Calculated properties

RPBE on rescaled rev-vdW-DF2 geometries run on surface-bound F atom on a slab of CoSi(100) with Co and Si in the top layer, F at 1.3 at./nm², strongest binding site (remark: the same calculation in rev-vdW-DF2 missed its lab check on pure metals; the clean slab may be magnetic) finished: E_ads(F) with μ_F = E(HF, g) − ½ E(H2, g), negative if exothermic = -0.99 eV
r2SCAN+rVV10 run on polar orthorhombic Hf0.5Zr0.5O2 (space group 29) with a cation-site Ce fraction of 12.5%, (001) film with ε_xx = ε_yy = 0% in the film plane, one Hf14Zr14Ce4O64 SQS supercell, all polar units switched together via the tetragonal phase finished: cell volume per cation at the saddle point = 34.50 Å^3, calculated band gap E_g (at the transition state) = 2.5 eV
r2SCAN+rVV10 run on polar orthorhombic (Pca21) Hf0.25Zr0.75O2 with Sc on 12.5% of the cation sites and compensating vacancies on 3.12% of the O sites, stress-free, one quasi-random Zr21Hf7Sc4O62 cell, single domain, axis 1 the long one and 3 along the polarization as counted from fluorite (remark: not checked against measurements; functionals disagree widely) finished: d33 = 0.5 pm/V, thin-film piezoelectric coefficient d33,f along c, substrate-clamped = -0.04 pm/V
ωB97X-D3(BJ) run on gaseous LaEt2(NH2)⁺, doublet, cation of: amidodiethyllanthanum finished: charge on the La atom from Hirshfeld population analysis (HPA) = 0.98 e, least positive Hirshfeld charge on one ethyl ligand = -0.09 e, most positive Hirshfeld charge on one ethyl ligand = 0.32 e, net Hirshfeld charge on the amido (NH2) group = -0.21 e, net Hirshfeld spin population at the La site = 0.11, lowest Hirshfeld spin population on one ethyl ligand = 0.01
r2SCAN+rVV10 run on free-standing (001) slab of antipolar orthorhombic (Pbca) Hf0.5Zr0.5O2 with 6 cation layers, indexed with a = 10.0 Å, b = 5.2 Å, c = 5.1 Å, alternating Hf/Zr planes, -3% in-plane biaxial strain, unpassivated (remark: not checked against measurements; it may have no barrier to the lower form; only metastable) finished: surface energy σ (mean of both faces, relative to the equally strained crystal) = 2.1 J m⁻², energy difference ΔE relative to the undeformed monoclinic (P21/c) bulk crystal = 664.9 meV per cation, E − E_min (E_min: lowest energy found for this film) = 33 meV per cation, absolute electrostatic potential energy difference between the vacuum regions on either side of the slab = 0.00 eV
detailed balance with unit sticking on r2SCAN+rVV10//rev-vdW-DF2 run on Al(N(CH3)2)2(Me-amd) adsorbed on Al-terminated NiAl(100), Me-amd: N,N'-dimethylacetamidinate (remark: the same calculation in rev-vdW-DF2 missed its lab check on binding energies) finished: lg(k_des/s⁻¹) at T = 200 °C = -22.8, lg(k_des/s⁻¹) at T = 300 °C = -14.8, lg(k_des/s⁻¹) at T = 400 °C = -9.2
r2SCAN run on polar orthorhombic HfO2 (space group 29) with cation-site Y at 6.25% and compensating O vacancies on 1.56% of the O sublattice, (111)-oriented film at -1% biaxial strain, single Hf30Y2O63 special quasirandom structure (remark: not checked against measurements) finished: calculated band gap E_g (counting any defect levels) = 3.9 eV
transition-state theory on r2SCAN+rVV10 run on MgAl2O4 in the amorphous state, reaction Mg-O + HF → Mg-F + H-O of one molecule with one Mg-O bond, one scissile bond of 1.96 Å picked for a low-energy TS, attacked Mg centre bearing 5 O, departing O bearing 2 Al and 1 Mg at 109° and 133° to the scissile bond (remark: not checked against measurements; a learned potential made the glass; other bonds change too; may be several orders of magnitude too high; the search is unsure in glasses with a metal; includes the molecule's move from another atom, where it may react more easily; rough, as the saddle's unstable mode wasn't resolved; the attacked bond doesn't fully break; no tunnelling or back reaction) finished: log₁₀ k (k in s⁻¹, from the reactant complex, 25 °C) = 9.1
PBEsol on HSE06 geometries run on diamond-cubic Ge (space group Fd-3m), C on Ge's site next to N on Ge's site, at the measured lattice, charge 0, spin 1/2, about C3v symmetry, nucleus: Ge with 4 Ge at 2.44 to 2.50 Å, 3.88 Å from the atom with the most spin, mean of 6 alike finished: net unpaired spin inside the atomic Voronoi polyhedron = 0.009 electrons
r2SCAN run on rhenium (space group P63/mmc, No. 194), self-supporting film (orientation (10-10), thickness 1.19 nm), 10-atomic-layer slab, Re termination on both sides, each cut 0.80 Å above the adjacent layer, 300 K, current ∥ [0001] (remark: not checked against measurements) finished: ballistic conductance per unit width for a Fermi level shift of -0.2 eV = 17.2 G₀/nm, ballistic conductance per unit width for a Fermi level shift of -0.1 eV = 17.6 G₀/nm, ballistic conductance per unit width for a Fermi level shift of +0.1 eV = 15.6 G₀/nm, ballistic conductance per unit width for a Fermi level shift of +0.2 eV = 15.4 G₀/nm
ωB97M-V//r2SCAN+rVV10 run on (110) MgF2 surface, reaction Mg* + 2 F* + 2 iPrOH(g) → Mg vacancy + Mg(OiPr)2(g) + 2 HF(g) at a top Mg atom (originally bonded to 5 F), A = 1.58 nm² per surface cell (remark: r2SCAN+rVV10 missed its lab check on which materials etch) finished: ΔE_overall per atom removed = 7.27 eV
r2SCAN run on amorphous In-Ga-Zn oxide (In:Ga:Zn = 5:1:6), Zn atom (bonded to 4 O at 1.95 to 1.98 Å), defect-free, quenched sample 6 (remark: such values missed their lab check; a learned potential made the glass) finished: ⁶⁷Zn quadrupolar coupling constant C_Q = 8.0 MHz, electric field gradient asymmetry parameter = 0.86
rev-vdW-DF2 run on reaction Sc(cyclo[CCHCHCHCH])(Me-amd)(Cp)* → Sc(Me-amd)(Cp)* + cyclo[CCHCHCHCH]* on Sc/Si-terminated ScSi(010) (axes c < a < b), Me-amd: N,N'-dimethylacetamidinate (remark: this method missed its lab check; an adsorbate's ring lies on the surface, and has nearly left its metal; the saddle is mainly another motion than the bond's breaking) finished: forward barrier E_a,fwd, referenced to the adsorbed reactant = 0.28 eV
r2SCAN+rVV10 run on bare Ru(0001), surface Ru atom (bonded to 9 Ru, and to 2 C and Mo of the adsorbate; 0.1 Å above the adsorbate-free surface's top heavy atom) beside intact adsorbed Mo(C6H6)2, coverage 0.99 per nm² (remark: partly dissociated, with a bond stretched by over 18%; at best metastable, as a reacted form is lower) finished: lower end of the Ru–Ru bond-length range = 2.66 Å, longest Ru–Ru bond length = 2.82 Å, shortest surface–adsorbate Ru–C distance = 2.25 Å, maximum bond length r_max(Ru–C_ads) = 2.34 Å, Ru(surface)-Mo(adsorbate) bond distance = 2.99 Å
HSE06 run on 4H-silicon carbide, silicon-site gallium paired with carbon-site sulfur, lowest-energy configuration for each charge state (remark: not checked against measurements) finished: variation in defect formation energy with Fermi level at the top of the valence band, charge state +1, isotropic volume change of -1.5% = 289 meV, variation in defect formation energy with Fermi level at the top of the valence band, charge state +1, isotropic volume change of +1.5% = -282 meV, strain-induced shift in formation energy under -2% in-plane biaxial strain on (001), q = +1, E_F = E_VBM = 777 meV, strain-induced shift in formation energy under +2% in-plane biaxial strain on (001), q = +1, E_F = E_VBM = -575 meV, change in defect formation energy at -1% strain under uniaxial stress along [100] for charge state +1, most favorable orientation, Fermi level at the VBM = 195 meV, change in defect formation energy at +1% strain under uniaxial stress along [100] for charge state +1, most favorable orientation, Fermi level at the VBM = -113 meV
r2SCAN + T-matrix and Boltzmann transport run on w-aluminum nitride, aluminum-site nickel, q = -2, S = 1/2, n_def = 1 × 10²⁰ cm⁻³, no scattering by free electrons or holes (remark: this method missed its lab check on dopants that give free carriers; the defect's scattering is probably a little low; leaves out scattering by the defect's spin or reorientation) finished: in-plane (⊥ c) lattice thermal conductivity at 300 K = 132 W/(m·K), phonon thermal conductivity parallel to the c-axis at T = 300 K = 128 W/(m·K)